Calculated properties

DFT-r2SCAN predicts that MnPtSi (Pnma) has a Mn 3d contribution to N(EF) in states per eV per Mn atom of 0.48, a Pt 5d contribution to N(EF) in states per eV per Pt atom of 0.24 and a Si 3p contribution to N(EF) in states per eV per Si atom of 0.27.

DFT-r2SCAN predicts that CaYPtGa (Amm2) has an average net Bader charge per Ca atom of 1.34 e, an average net Bader charge per Y atom of 1.65 e, an average net Bader charge per Pt atom of -2.05 e and an average net Bader charge per Ga atom of -0.94 e.